Computed values

1. Ta2Rh [I4/mcm]: PET-OMAD-S (machine-learned potential) B0 219 GPa
2. ThPo₂Br₂ [C2/m], (001) facet, film thickness 13.5 Å: HSEsol (remark: doubtful: it includes the strain energy of another functional's geometry) surface formation energy 0.1 J m-2
3. KRbGeI₄ [Cmcm]: HSE06 hybrid DFT computed bandgap energy 1.4 eV
4. Pd₉AgSn₂ [P4/mmm], Cu atom occupying a Pd lattice site (Cu_Pd) (site 2 of 4), 1 out of 18: HSE06 hybrid DFT ΔE_sub 0.1 eV
5. Ti6W3CoNi2 [Cmmm]: EAM (force field) volume 16 Å3/atom
6. HgZnSSe [R3m], (11-20) surface, 8.1 Å film: r²SCAN+D3(BJ) (remark: doubtful: it includes the strain energy of another functional's geometry) surface formation energy 0.3 J m-2
7. Sr3SSe2 [Immm], (010) surface, 12.3 Å film: DFT (PBEsol) EA 2.4 eV
8. KNa2P [Pmmn], (010) surface, 12.8 Å film: DFT (PBEsol) computed bandgap energy 0.4 eV